First-principles data

r²SCAN with spin-orbit coupling run on rhombohedral Li₃Y₂P₃ (R-3m) finished: r2SCAN spin splitting at the valence band maximum = 0.000 meV, Rashba spin-orbit coupling strength at the top of the valence band in r2SCAN = 0.00 eV Å, r2SCAN spin splitting at the conduction band minimum = 0.000 meV, Rashba coupling strength α_R at the bottom of the conduction band in r2SCAN = 0.00 eV Å, r2SCAN VBM valley splitting = 0.000 meV
r2SCAN meta-GGA run on trigonal Li₂SrCaP₂ (P-3m1) finished: magnetic moment per atom = 0.00 μ_B/atom
HSE06+D3 run on AgCuF6 (R-3) finished: E_form = -1.13 eV atom⁻¹
r2SCAN meta-GGA run on orthorhombic AgAsSe₂ (Pbam) finished: E_form = -0.08 eV atom⁻¹; vs expt.: AgAsSe2 (phase not stated): formation enthalpy = -54.4 kJ/mol, or -0.141 eV/atom (298 K, EMF)
r2SCAN meta-GGA run on tetragonal Mg₂SnS₄ (I-42m) finished: E_form = -1.11 eV atom⁻¹
r2SCAN meta-GGA run on monoclinic CuFeF₆ (P2/c) finished: magnetic moment per atom = 0.00 μ_B/atom
GW (G0W0 from r²SCAN) run on orthorhombic CsRbO (Pnma), start: r²SCAN finished: theoretical bandgap = 1.78 eV
r²SCAN+U run on cubic AgFe₅O₈ (F-43m) finished: E_form = -1.43 eV atom⁻¹
r²SCAN+rVV10 run on Au2SnF8 (P-1) finished: mass per unit volume = 7.05 g cm⁻³, ΔE vs. competing phases = 23 meV atom⁻¹, cohesive energy per atom = 3.41 eV atom⁻¹
r2SCAN meta-GGA run on rhombohedral ZrAl₄C₄ (R3m) finished: E_form = -0.31 eV atom⁻¹
r2SCAN meta-GGA run on FrLiMgI4 (Ama2) finished: E_form = -1.42 eV atom⁻¹
HSE06 hybrid DFT run on monoclinic CsPbCl₃ (P2₁/m) finished: theoretical min. direct gap = 4.12 eV
HSEsol run on BaY2Se4 (P2/m) finished: E_form = -2.22 eV atom⁻¹
DFT (PBE) run on cubic TiCrRuGe (F-43m) finished: mass per unit volume = 8.16 g cm⁻³, ΔE vs. competing phases = 146 meV atom⁻¹, cohesive energy per atom = 5.33 eV atom⁻¹, total DOS at the Fermi energy = 1.17 per eV per atom
r2SCAN meta-GGA run on orthorhombic TaFeB₃ (Cmcm) finished: shear modulus = 213 GPa, E = 505 GPa
r2SCAN meta-GGA run on cubic Bi₄Si₃O₁₂ (P-43m), no spin finished: mass per unit volume = 3.61 g cm⁻³, cohesive energy per atom = 4.89 eV atom⁻¹; vs expt.: Bi4Si3O12 (eulytite, I-43d): density = 6.6 g/cm³ (298 K, specific gravity)